We ran r²SCAN on tetragonal AlGa12Y2 (space group #125) and found that its Al 3p orbital occupancy per atom is 2.0 and its normalized first moment of the occupied Al 3p projected density of states about EF is -4.26 eV.

We ran r²SCAN+U on orthorhombic Cl5CsPuRb2 (space group #71) and found that its Cs 5p orbital occupancy per atom is 6.0, its occupied Cs 5p band center relative to the valence band maximum is -11.58 eV, its Rb 4p orbital occupancy per atom is 6.0, its occupied Rb 4p band center relative to the valence band maximum is -13.67 eV, its Pu 6d orbital occupancy per atom is 1.1 and its occupied Pu 6d band center relative to the valence band maximum is -6.32 eV.

When monoclinic AsFe2O4Zn (space group #15) is calculated with r²SCAN+U, the Zn 3d orbital occupancy per atom is 9.9, the normalized first moment of the occupied Zn 3d projected density of states about EF is -7.98 eV, the Fe 3d orbital occupancy per atom is 6.2, the normalized first moment of the occupied Fe 3d projected density of states about EF is -4.66 eV, the As 4s orbital occupancy per atom is 1.8 and the normalized first moment of the occupied As 4s projected density of states about EF is -9.69 eV.

We ran r²SCAN on tetragonal AsFeNPa (space group #129) and found that its As 4s orbital occupancy per atom is 1.5, its normalized first moment of the occupied As 4s projected density of states about EF is -11.69 eV, its As 4p orbital occupancy per atom is 3.8, its normalized first moment of the occupied As 4p projected density of states about EF is -3.71 eV, its N 2p orbital occupancy per atom is 3.6 and its normalized first moment of the occupied N 2p projected density of states about EF is -4.15 eV.

We ran r²SCAN+rVV10 on tetragonal AsCsMg4P2 (space group #123) and found that its P 3p orbital occupancy per atom is 4.9 and its occupied P 3p band center relative to the valence band maximum is -1.19 eV.

When C5A3 (Al6Ca5O14) is calculated with r²SCAN, the Al 3p orbital occupancy per atom is 0.7, the occupied Al 3p band center relative to the valence band maximum is -2.85 eV, the O 2p orbital occupancy per atom is 5.3 and the occupied O 2p band center relative to the valence band maximum is -1.77 eV.

We ran r²SCAN on tetragonal AlHfInSc (space group #99) and found that its In 5p orbital occupancy per atom is 2.4, its normalized first moment of the occupied In 5p projected density of states about EF is -2.94 eV, its Al 3p orbital occupancy per atom is 2.3 and its normalized first moment of the occupied Al 3p projected density of states about EF is -2.70 eV.

When tetragonal N4WZn3 (space group #121) is calculated with r²SCAN, the Zn 3d orbital occupancy per atom is 9.9, the occupied Zn 3d band center relative to the valence band maximum is -5.50 eV, the W 5d orbital occupancy per atom is 3.6, the occupied W 5d band center relative to the valence band maximum is -3.86 eV, the N 2p orbital occupancy per atom is 4.5 and the occupied N 2p band center relative to the valence band maximum is -2.91 eV.

We ran r²SCAN on Pt3Si (space group P21/m) and found that its Pt 5d orbital occupancy per atom is 9.0, its normalized first moment of the occupied Pt 5d projected density of states about EF is -3.63 eV, its Si 3p orbital occupancy per atom is 2.7 and its normalized first moment of the occupied Si 3p projected density of states about EF is -5.68 eV.

When trigonal CoO9Ru2Sr3 (space group #164) is calculated with r²SCAN+U, the Co 3d orbital occupancy per atom is 7.1, the occupied Co 3d band center relative to the valence band maximum is -3.16 eV, the Ru 4d orbital occupancy per atom is 5.6, the occupied Ru 4d band center relative to the valence band maximum is -4.53 eV, the O 2p orbital occupancy per atom is 5.1 and the occupied O 2p band center relative to the valence band maximum is -3.20 eV.

We ran r²SCAN on cubic Al2Hf6N (space group #225) and found that its Hf 5d orbital occupancy per atom is 3.0, its normalized first moment of the occupied Hf 5d projected density of states about EF is -1.84 eV, its Al 3p orbital occupancy per atom is 2.4, its normalized first moment of the occupied Al 3p projected density of states about EF is -2.43 eV, its N 2p orbital occupancy per atom is 4.1 and its normalized first moment of the occupied N 2p projected density of states about EF is -5.11 eV.

When monoclinic O13P3Sn3 (space group #11) is calculated with r²SCAN, the Sn 5s orbital occupancy per atom is 0.8, the normalized first moment of the occupied Sn 5s projected density of states about EF is -8.65 eV, the Sn 5p orbital occupancy per atom is 0.9, the normalized first moment of the occupied Sn 5p projected density of states about EF is -7.67 eV, the P 3p orbital occupancy per atom is 1.0 and the normalized first moment of the occupied P 3p projected density of states about EF is -7.96 eV.